Calculated properties

| Crystal | Symmetry | Functional | Nearest neighbours (Al–O) [Å] | Nearest neighbours (Al–C) [Å] |
|---|---|---|---|---|
| Al₂CO | R3̄m, no. 166 | r²SCAN | 1.89 | 1.93 |